Simulation summary

Calculations on monoclinic (P21/c) HfO2 with Gd on 6.25% of the cation sites and compensating vacancies on 1.56% of the O sites (clamped to the polar phase's (111) plane at -2% biaxial strain, in its own lowest orientation, one quasi-random Hf30Gd2O63 cell) with r²SCAN+rVV10 (remark: not checked against measurements; the monoclinic phase is strongly distorted) yield an energy relative to the polar o-phase (Pca2_1) film of 3.5 meV per formula unit. Calculations on Hf₀.₅Zr₀.₅O₂ in the tetragonal P42/nmc phase (epitaxial constraint: polar phase (101), biaxial strain 0%, orientation of lowest energy for this phase, 1 SQS, Hf₁₆Zr₁₆O₆₄) with PBEsol (remark: the same calculation in r2SCAN+rVV10 missed its lab check) yield an energy relative to the polar o-phase (Pca2_1) film of 51.8 meV per formula unit. With r²SCAN, we obtain for titanium-doped HfO₂, monoclinic P21/c polymorph, 6.25% cation-site doping (epitaxial constraint: polar phase (111), biaxial strain -2%, orientation of lowest energy for this phase, 1 SQS, Hf₃₀Ti₂O₆₄) (remark: not checked against measurements; the monoclinic phase is strongly distorted) an energy relative to the polar o-phase (Pca2_1) film of -22.1 meV per formula unit. Calculations on tin-doped HfO₂, monoclinic P21/c polymorph, 6.25% cation-site doping (epitaxial constraint: polar phase (111), biaxial strain +2%, orientation of lowest energy for this phase, 1 SQS, Hf₃₀Sn₂O₆₄) with r²SCAN (remark: not checked against measurements) yield an energy relative to the polar o-phase (Pca2_1) film of -11.1 meV per formula unit. Calculations on Be-doped tetragonal (P42/nmc) ZrO₂ with Be on 3.12% of cation sites and compensating vacancies on 1.56% of O sites (epitaxial constraint: polar phase (001), biaxial strain -2%, orientation of lowest energy for this phase, 1 SQS, Zr₃₁BeO₆₃) with r²SCAN+rVV10 (remark: this method missed its lab check) yield an energy relative to the polar o-phase (Pca2_1) film of -21.9 meV per formula unit. Calculations on polar o-ZrO₂ with 6.25% of the cations replaced by La and 1.56% of the O sites left vacant as compensation (epitaxial constraint: polar phase (001), biaxial strain -2%, orientation of lowest energy for this phase, 1 SQS, Zr₃₀La₂O₆₃) with PBEsol (remark: not checked against measurements) yield an energy relative to the polar o-phase (Pca2_1) film of -22.0 meV per formula unit. Calculations on Ca-doped tetragonal (P42/nmc) ZrO₂ with Ca on 6.25% of cation sites and compensating vacancies on 3.12% of O sites (epitaxial constraint: polar phase (111), biaxial strain 0%, orientation of lowest energy for this phase, 1 SQS, Zr₃₀Ca₂O₆₂) with r²SCAN (remark: the same calculation in r2SCAN+rVV10 missed its lab check; the polar phase is strongly distorted; the tetragonal cell has distorted in this method) yield an energy relative to the polar o-phase (Pca2_1) film of -13.6 meV per formula unit. Calculations on Nd-doped antipolar orthorhombic Pbca HfO₂ with 6.25% Nd on the cation sites and 1.56% charge-compensating O vacancies on the O sites (epitaxial constraint: polar phase (111), biaxial strain -2%, orientation of lowest energy for this phase, 1 SQS, Hf₃₀Nd₂O₆₃) with LDA (remark: not checked against measurements) yield an energy relative to the polar o-phase (Pca2_1) film of -10.4 meV per formula unit. Calculations on Gd-doped tetragonal (P42/nmc) ZrO₂ with Gd on 12.5% of cation sites and compensating vacancies on 3.12% of O sites (epitaxial constraint: polar phase (111), biaxial strain +2%, orientation of lowest energy for this phase, 1 SQS, Zr₂₈Gd₄O₆₂) with PBEsol (remark: the same calculation in r2SCAN+rVV10 missed its lab check; the polar phase is strongly distorted; a more distorted form of the stress-free polar phase is lower; the tetragonal cell is distorted, and is tetragonal only on average) yield an energy relative to the polar o-phase (Pca2_1) film of -44.0 meV per formula unit. With r²SCAN+rVV10, we obtain for Er-doped tetragonal (P42/nmc) HfO₂ with Er on 6.25% of cation sites and compensating vacancies on 1.56% of O sites (epitaxial constraint: polar phase (001), biaxial strain -2%, orientation of lowest energy for this phase, 1 SQS, Hf₃₀Er₂O₆₃) (remark: this method missed its lab check) an energy relative to the polar o-phase (Pca2_1) film of 34.7 meV per formula unit. With LDA, we obtain for polar o-HfO₂ with 6.25% of the cations replaced by Y and 1.56% of the O sites left vacant as compensation (epitaxial constraint: polar phase (001), biaxial strain +1%, orientation of lowest energy for this phase, 1 SQS, Hf₃₀Y₂O₆₃) (remark: not checked against measurements) an energy relative to the polar o-phase (Pca2_1) film of -5.4 meV per formula unit. Calculations on titanium-doped Hf₀.₅Zr₀.₅O₂, monoclinic P21/c polymorph, 12.5% cation-site doping (epitaxial constraint: polar phase (001), biaxial strain -2%, orientation of lowest energy for this phase, 1 SQS, Hf₁₄Zr₁₄Ti₄O₆₄) with PBEsol (remark: not checked against measurements) yield an energy relative to the polar o-phase (Pca2_1) film of -54.3 meV per formula unit.